formula	symmetry	functional	result
Tl2Ra2Ca2Cu3O10	Imm2	r²SCAN+U	2p-projected electron count per O site in the occupied bands 5.1; centre of gravity of the occupied O 2p states with respect to the Fermi energy -3.00 eV
NaLiSn2Br6	R3	r²SCAN+SOC	valence-band spin splitting 23 meV; spin-splitting parameter α of the valence band 0.28 eV Å; conduction band spin-splitting energy 100 meV; linear spin-splitting coefficient of the conduction band 0.56 eV Å
TlAgThCl6	P-31c	r²SCAN+rVV10	6s-projected electron count per Tl site in the occupied bands 2.0; centroid of the occupied Tl 6s PDOS (E_VBM = 0) -3.25 eV; 6p-projected electron count per Tl site in the occupied bands 0.7; 4d-projected electron count per Ag site in the occupied bands 9.9; centroid of the occupied Ag 4d PDOS (E_VBM = 0) -1.63 eV; 6d-projected electron count per Th site in the occupied bands 2.0
TiVB3	Cmcm	r2SCAN meta-GGA	absorptive part ε2 of the interband dielectric function averaged from 800 to 2500 nm 42
LiCu2F4	P21/m	HSE06 hybrid DFT	largest unsigned sphere-projected magnetic moment among copper sites 0.42 μB
C35H24N2O14Rh2	P-1	r²SCAN+rVV10	elastic stiffness constant C24 4.1 GPa; elastic stiffness constant C25 -0.7 GPa; elastic stiffness constant C26 -1.4 GPa; elastic stiffness constant C34 -3.4 GPa; elastic stiffness constant C35 0.4 GPa; elastic stiffness constant C36 -0.5 GPa
AgSbBr4	C2/c	r²SCAN+rVV10	4d-projected electron count per Ag site in the occupied bands 9.9; centroid of the occupied Ag 4d PDOS (E_VBM = 0) -2.50 eV; 5s-projected electron count per Sb site in the occupied bands 1.9; centroid of the occupied Sb 5s PDOS (E_VBM = 0) -8.05 eV; 5p-projected electron count per Sb site in the occupied bands 2.2; 4p-projected electron count per Br site in the occupied bands 5.4
Cu3SbTe4	Pmn21	HSE06 hybrid DFT	calculated band gap 0.00 eV
Rb2Ca(CO3)2	R-3m	r2SCAN meta-GGA	rubidium electric field gradient (Vzz) 5.32 ×10²¹ V/m²; Rb quadrupolar asymmetry parameter ηQ 0.00; abs(CQ) for Rb 17.2 MHz; frequency of the uppermost Rb NQR line 8.58 MHz; calcium electric field gradient (Vzz) 1.20 ×10²¹ V/m²; Ca quadrupolar asymmetry parameter ηQ 0.00
Ta2Nb3W	Cmmm	r2SCAN meta-GGA	width of the energy range where the principal components of Re ε differ in sign 0.00 eV; absorptive part ε2 of the interband dielectric function averaged from 800 to 2500 nm 17
AgBS2	C2/c	r²SCAN+rVV10	elastic stiffness constant C46 -3.2 GPa
Li3Nd2PmSe6	C2/m	r²SCAN shifted to the HSE06 gap	refractive index n for 589 nm light polarised normal to (001) 2.61; refractive index n along [100] at λ = 589 nm 2.75; real part of the refractive index for E ∥ b at 589 nm 2.75
PrAlGe	I41md	r2SCAN meta-GGA	product of resistivity and electron mean free path along the least favourable axis 244 ×10⁻¹⁶ Ω m²
CuCo2FeCr8S16	R3m	r2SCAN meta-GGA	effective mass of electrons 3.00 m₀
Y3Pt2Si2	Cmcm	r2SCAN meta-GGA	avg. Bader vol. (Y) 15.8 Å3; avg. Bader vol. (Pt) 28.8 Å3; avg. Bader vol. (Si) 19.2 Å3
Ca4Bi2O	I4/mmm	r²SCAN+rVV10 shifted to the HSE06 gap	refractive index in the long-wavelength limit 2.91; high-frequency dielectric constant ε∞ 8.48; 589 nm refractive index 3.57; zero-frequency electronic birefringence Δn(0) 0.109; optical birefringence at 589 nm 0.263; threshold energy for direct absorption of 1 per micrometer 1.74 eV